{"formula": "Rh3WMg2", "sg": "P4/mmm", "case": "neutral W antisite on the Mg site (W_Mg), simulation box of 24 atoms", "xc": "HSE06", "mean density of states in a window of roughly ±0.4 eV centred on E_F [states/eV per atom]": 0.404}
{"formula": "epsilon-indium(II) selenide", "sg": "P-6m2", "case": "Cu atom occupying an In lattice site (Cu_In) (site 2 of 2), 1 out of 16", "xc": "rVV10", "remark": "doubtful", "ΔE_sub [eV]": 1.29}
{"formula": "D019 InTi3", "sg": "P6_3/mmc", "case": "Ca atom occupying an In lattice site (Ca_In), 1 out of 6", "xc": "vdW-DF2", "mean density of states in a window of roughly ±0.4 eV centred on E_F [states/eV per atom]": 1.355}
{"formula": "ZrCu2S3", "sg": "C2/m", "xc": "r²SCAN", "volume per atom [Å³ per atom]": 18.8}
{"formula": "GaSI", "sg": "Pmn2_1", "xc": "rVV10", "G_VRH [GPa]": 12.42, "Young's modulus E in the Hill approximation [GPa]": 31.22, "Poisson's ratio (Voigt–Reuss–Hill average)": 0.257}
{"formula": "Al5Co2Ti", "sg": "I4/mmm", "case": "neutral Al vacancy (V_Al) (13-fold site), relative to the pure elements, supercell of 32 atoms", "xc": "vdW-DF2", "remark": "doubtful: it includes the strain energy of another functional's geometry", "defect formation enthalpy ΔH_f [eV]": 2.12}
{"formula": "ordered ZnS0.6Se0.4", "sg": "Imm2", "case": "(1 0 0) face, 7.7 Å thick layer", "xc": "HSE06", "CBM depth below vacuum [eV]": 3.22}
{"formula": "Zr2Nb3Fe", "sg": "R-3m", "case": "Co substituting for Fe, 1 in 4", "xc": "mBEEF", "remark": "doubtful: it includes the strain energy of another functional's geometry", "ΔE_sub [eV]": -0.26}
{"formula": "silicon(IV) sulfide", "sg": "Pna2_1", "case": "(1 0 0) face, 11.7 Å thick layer", "xc": "PBEsol", "CBM depth below vacuum [eV]": 4.78}
{"formula": "ScRhNiZn", "sg": "F-43m", "case": "Fe substituting for Ni, 1 in 8", "xc": "HSE06", "mean density of states in a window of roughly ±0.4 eV centred on E_F [states/eV per atom]": 0.235}
{"formula": "PdIr2Si2", "sg": "P4/mbm", "xc": "PBEsol", "E_form [eV per atom]": -0.60}
{"formula": "HgBeS2", "sg": "P-4m2", "case": "Ag atom occupying a Hg lattice site (Ag_Hg), 1 out of 8", "xc": "SOGGA", "ΔE_sub [eV]": 0.61}